compound, space group, case, functional, remark, result, lab value
single Rh adatom on clean GaAs(110), -, -, r²SCAN+rVV10, "it lies within the top layers, so is no ordinary adatom", "shortest distance to an Ga atom at the most stable adsorption site 2.48 angstrom; elevation above the unadsorbed surface's outermost atom at the energetically lowest site -0.51 angstrom; QTAIM (Bader) charge at the minimum-energy site -0.24 e; abs(ms) of the adatom from Hirshfeld partitioning, lowest-energy adsorption site 0.59 μB", -
barium-doped tetragonal HfO2 (space group P42/nmc) with Ba on 3.12% of its cation sites and compensating vacancies on 1.56% of its O sites, -, "clamped to the polar phase's (001) plane at +2% biaxial strain, in its own lowest orientation, one quasi-random Hf31BaO63 cell", r²SCAN+rVV10, "not checked against measurements; the tetragonal cell is distorted, and is tetragonal only on average", tr(ε∞)/3 4.66, -
CH2N(ads) → HCN(ads) + H(ads) on Si-terminated IrSi(011) (axes b < a < c), -, -, RPBE//rev-vdW-DF2, not checked against measurements, ΔE of reaction with adsorbates at infinite separation 0.29 eV, -
CH3CH2CH2* → CH3CH2CH* + H* on Ir(111), -, -, harmonic transition-state theory on r²SCAN+rVV10//rev-vdW-DF2, the same calculation in rev-vdW-DF2 missed its lab check on barriers, log10 of the forward rate coefficient in s⁻¹ at 200 °C 11.6; log10 of the forward rate coefficient in s⁻¹ at 300 °C 11.9; log10 of the forward rate coefficient in s⁻¹ at 400 °C 12.0; log10 of the backward rate constant in site⁻¹ s⁻¹ at 300 °C and unit coverages 8.3, -
Zr2Si (dizirconium silicide), "I4/mcm, no. 140", Si-on-Zr antisite defect (Si_Zr), PBEsol + dilute-defect thermodynamics, not checked against measurements, "low-T effective defect formation energy, E_f^eff, for the on-stoichiometry crystal 2.44 eV", -
gaseous InMe2(NMe2), -, name: (dimethylamido)dimethylindium, ωB97M-V//ωB97X-D3(BJ), -, In 5p character of the excess-electron orbital in the relaxed anion 44 %; In 5s character of the excess-electron orbital in the relaxed anion 20 %; C 2p character of the excess-electron orbital in the relaxed anion 9 %; N 2p character of the excess-electron orbital in the relaxed anion 8 %; H 1s character of the excess-electron orbital in the relaxed anion 6 %; proportion of the added electron's orbital lying outside the occupied shells of the free atoms at the optimized anion geometry 10 %, -
a single Mo adatom on Al(110), -, -, r²SCAN+rVV10, "the adatom is metastable, as it's lower once it enters or rearranges the surface", "shortest distance to an Al atom at the most stable adsorption site 2.47 angstrom; elevation above the unadsorbed surface's outermost atom at the energetically lowest site 0.82 angstrom; QTAIM (Bader) charge at the minimum-energy site -2.61 e; abs(ms) of the adatom from Hirshfeld partitioning, lowest-energy adsorption site 0.74 μB", -
β-silicon nitride, -, "Pt interstitial (Pt_i), in its lowest form at each charge", DD-r²SCAN, not checked against measurements, minimum principal component of the elastic dipole tensor for q = 0 (positive = expansive) 5.1 eV; second-largest principal component of the elastic dipole tensor for charge state 0 (positive if the defect expands the lattice) 5.1 eV; largest principal value of the elastic dipole tensor in charge state 0 (positive for lattice expansion) 7.7 eV, -
amorphous SiO2 with 4.1×10¹⁴ OH/cm², -, "triethylaluminium adsorbed, 1.45 nm² cell, gas at 10 Pa", transition-state theory on rev-vdW-DF2//r²SCAN+rVV10, not checked against measurements; one patch of a glass that a learned potential made; the slab has a lower form, "lg θeq for molecular adsorption at 250 °C, with no reactions considered -6.4", -
reaction SiCl* → Cl* + Si* on Si/Ti-terminated Ti5Si3(0001), -, -, optB88-vdW//rev-vdW-DF2, not checked against measurements; the program warned about an electronic state, ΔE of reaction with adsorbates at infinite separation -1.46 eV, -
initially clean Ge(100)-p(2×2) with buckled dimers after adsorption of 1.6 H atoms per nm², -, "removal of one surface atom as GeH2(g), 1.28 nm² cell", r²SCAN+rVV10, not checked against measurements; an upper bound, "ΔE_rem (minimum over sites found, any ligands supplied by the surface) 5.04 eV", -
"MoOF4 + SiH2Cl2 → Mo(SiH2ClO)ClF4 (addition, gas phase)", -, -, ωB97M-V//ωB97X-D3(BJ), not checked against measurements, enthalpy of reaction at 298 K 39.8 kJ/mol; ΔG of reaction at 100 °C and 1 bar 98.2 kJ/mol; ΔG of reaction at 200 °C and 1 bar 114.8 kJ/mol; ΔG of reaction at 300 °C and 1 bar 131.3 kJ/mol; ΔG of reaction at 400 °C and 1 bar 147.8 kJ/mol, -
InGaZnO4 (IGZO), "P2/m, no. 10", "Fe at the Ga position (Fe_Ga), Ga and Zn ordered in rows, charge +1, spin 2, about Cs symmetry, nucleus: Zn with 4 O at 1.97 to 2.00 Å, 3.33 Å from the atom with the most spin, mean of 2 alike", r²SCAN on HSE06 geometries, "the sign means little, as η is near 1", CQ(⁶⁷Zn) 8.54 MHz, -
polar orthorhombic (Pca21) Hf0.5Zr0.5O2 with Ti on 6.25% of the cation sites, -, "(001) film at -1% biaxial strain, one quasi-random Hf15Zr15Ti2O64 cell, uniform polarization reversal with the polar and spacer layers swapping roles", HSE06 on r²SCAN+rVV10 geometries, -, calculated energy gap (at the transition state) 4.8 eV, -
"O_i defect in amorphous In-Ga-Zn oxide, cation ratio In:Ga:Zn = 1:4:1", -, "at a site where it rests at charge 0 as a peroxide ion, with O bonded to Ga at 1.92 Å, Ga at 1.95 Å, and O bonded to Zn at 2.07 Å, In at 2.25 Å", HSE06 (relaxed in HSE06), "a learned potential made the glass; not checked against measurements, and a related check on crystals missed; one site in one model", effective U parameter (correlation energy) -0.32 eV, -
gaseous FeCl2(CO)2, -, name: dicarbonyldichloroiron, binary-encounter-Bethe (BEB) theory on Hartree-Fock orbitals with an ωB97M-V threshold, not checked against measurements; Hartree-Fock's electronic state may differ from DFT's, electron-impact ionisation rate coefficient for Maxwellian electrons at kT = 2 eV 3.2e-16 m³/s; electron-impact ionisation rate coefficient for Maxwellian electrons at kT = 3 eV 2.7e-15 m³/s; electron-impact ionisation rate coefficient for Maxwellian electrons at kT = 5 eV 1.7e-14 m³/s; electron-impact ionisation rate coefficient for Maxwellian electrons at kT = 10 eV 9.1e-14 m³/s, -
rutile germania, -, "In at the Ge position (In_Ge), charge -1, no free-carrier scattering, averaged over directions", r²SCAN + T-matrix and Boltzmann transport, this method missed its lab check on dopants that give free carriers; the defect's scattering is probably a little low, n_defect for a 10% reduction in κL at 300 K 3.2e+19 cm^-3; n_defect for a 50% reduction in κL at 300 K 5.9e+20 cm^-3, -
3C-SiC, F-43m, "B on Si's site, in its lowest form at each charge", r2SCAN meta-GGA, not checked against measurements, trap level Et − Ev (0/-1) 0.13 eV; pressure coefficient of the (0/-1) transition level relative to the valence band maximum -11 meV/GPa; pressure derivative of the (0/-1) level depth below the conduction-band minimum 8 meV/GPa, "SiC (3C, F-43m): defect level above the valence band = 735 meV (for B, acceptor, cubic site, photoluminescence)"
monoclinic (P21/c) Hf0.5Zr0.5O2 with Ta on 3.12% of the cation sites and N on 1.56% of the anion sites, -, "stress-free, one quasi-random Zr16Hf15TaO63N cell", r2SCAN meta-GGA, not checked against measurements, tr(ε∞)/3 4.78, -
gaseous VF3⁻, -, anion of: vanadium trifluoride, ωB97M-V//ωB97X-D3(BJ), -, ground-state multiplicity 4, -
wurtzite aluminum nitride, -, "O interstitial (O_i), neutral, 1e20 defects/cm³", PBEsol (partly with r²SCAN force constants) + T-matrix and Boltzmann transport, the same calculation in r2SCAN missed its lab check, mean defect-induced phonon scattering rate at 2 THz 0.53 ns⁻¹; mean defect-induced phonon scattering rate at 3 THz 3.5 ns⁻¹; mean defect-induced phonon scattering rate at 4 THz 23 ns⁻¹; mean defect-induced phonon scattering rate at 6 THz 110 ns⁻¹; mean defect-induced phonon scattering rate at 8 THz 91 ns⁻¹; mean defect-induced phonon scattering rate at 12 THz 52 ns⁻¹, -
"I(ads) on RuAl(100) (Al termination, O precoverage 20.5 nm⁻²)", -, 1.07 nm² cell, rev-vdW-DF2, this method missed its lab check on clean surfaces; the surface itself rearranges; the layer rearranges into a lower form than its reference; may include a further rebuilding of the surface, "adsorption energy, with more negative values meaning stronger binding -2.08 eV; coverage-induced change in adsorption energy from the clean surface (positive if weaker) 1.03 eV", -
amorphous In-Ga-Zn oxide (In:Ga:Zn = 4:1:1), -, "O atom (neighbours Ga at 1.82 Å (which has 4 O), Zn at 1.85 Å (4 O), In at 2.22 Å (4 O); 3.37 Å from the defect) at an O vacancy (charge 0; the missing O was bonded to 3 In and 1 Ga; nearest metals Ga at 1.5 Å, In at 1.8 Å, In at 2.3 Å, In at 2.8 Å and In at 3.8 Å), 1 eV broadening, energy scale calibrated to ZnO's measured peak", r²SCAN with a full core hole, not checked against measurements; a learned potential made the glass, cross section at the 1st of 6 maxima in the O K-edge NEXAFS spectrum 0.82 Mb; O K-edge XAS intensity at the top of peak 2 of 6 (as a cross section) 0.86 Mb; O K-edge XANES intensity at the top of peak 3 of 6 (as a cross section) 0.79 Mb; O K-edge absorption cross section at the 4th of 6 peaks 0.61 Mb; O K-edge absorption cross section at the 5th of 6 peaks 0.51 Mb; O K-edge absorption cross section at the 6th of 6 peaks 0.50 Mb, -
hydrogenated amorphous silicon nitride (SiN:H) with 20% H (modelled as Si44N62H26), -, "one H2 molecule, at one cell's lowest site, centred 2.2 Å from the nearest atom of the undisturbed glass, closest contact H to H 2.15 Å", r²SCAN on r²SCAN+rVV10 geometries, not checked against measurements; the glass is a bond-switching model, "solution energy (relative to the free gas, negative if bound) 0.12 eV", -
Ga2O3 with an amorphous structure, -, "O atom (bonded to 3 Ga at 1.85 to 1.91 Å) (the higher in coupling of 2 such), defect-free, quenched sample 1", HSE06 on r²SCAN geometries, such values missed their lab check; a learned potential made the glass, ¹⁷O C_Q 6.02 MHz, -
homogeneous gas reaction in which SiH2Cl2 and SiH2I2 swap ligands to yield SiHCl2I and SiH3I, -, -, PW6B95-D3(BJ)//ωB97X-D3(BJ), not checked against measurements, enthalpy barrier at 298 K with respect to the free reactants on the singlet potential energy surface 157.6 kJ/mol, -
In + Ta system (two neutral atoms in free space), -, "lowest electronic state found, spin-unrestricted", scalar-relativistic r²SCAN, -, S² expectation value at an internuclear distance of 0.9 Å 2.02; S² expectation value at an internuclear distance of 1 Å 6.01; S² expectation value at an internuclear distance of 1.1 Å 6.01; S² expectation value at an internuclear distance of 1.2 Å 6.02; S² expectation value at an internuclear distance of 1.3 Å 6.03; S² expectation value at an internuclear distance of 1.4 Å 6.05, -
clean (110) surface of molybdenum, -, "reaction Mo(PhEt)2 → C16H19Mo* + H* (by C-H scission; Mo(PhEt)2 = bis(ethylbenzene)molybdenum), 1.12 nm² cell", rev-vdW-DF2//r²SCAN+rVV10, r2SCAN+rVV10 missed its lab check on barriers; a lower path may exist; crowded by its periodic images; the adsorbed molecule has a nearly broken bond, Ea from the adsorbed state 0.42 eV, -
gaseous MoO2Cl(OH), -, name: chloro(hydroxo)dioxomolybdenum, binary-encounter-Bethe (BEB) theory on Hartree-Fock orbitals with an ωB97M-V threshold, not checked against measurements; Hartree-Fock's electronic state may differ from DFT's, total EI cross section (12 eV) 0.0393 Å²; total EI cross section (15 eV) 0.675 Å²; total EI cross section (20 eV) 2.68 Å²; total EI cross section (30 eV) 6.07 Å²; total EI cross section (50 eV) 9.27 Å²; total EI cross section (70 eV) 10.3 Å², -
bixbyite indium(III) oxide, -, "indium–oxygen divacancy (V_In–V_O), charge 0, spin 1/2, on the In site with 6 O at a mean 2.19 Å, about C1 symmetry, nucleus: In with 6 O at 2.05 to 2.28 Å, 2.28 Å from the atom with the most spin", PBEsol on HSE06 geometries, this charge is never the stable one; the isotropic part lacks core polarization, Fermi contact hyperfine parameter a of ¹¹⁵In -69.6 MHz; ¹¹⁵In anisotropic HF coupling A_aniso (A∥ = A_iso + 2A_aniso) -1.96 MHz, -
gaseous OiPr, -, name: isopropoxyl radical, r²SCAN-D4//ωB97X-D3(BJ), not checked against measurements, ionisation energy (vertical) 9.73 eV; adiabatic ionisation energy to the rearranged cation 5.68 eV; EA_v 1.42 eV; vertical detachment energy (VDE) of the anion 1.77 eV, -
an isolated pair of neutral Ar and Ca atoms, -, "lowest electronic state found, relative to the separate atoms", scalar-relativistic PBE0, not checked against measurements, V(r = 0.5 Å) 834.6 eV; V(r = 0.6 Å) 510.6 eV; V(r = 0.7 Å) 333.4 eV; V(r = 0.8 Å) 214.6 eV; V(r = 0.9 Å) 138.4 eV; V(r = 1 Å) 93.01 eV, -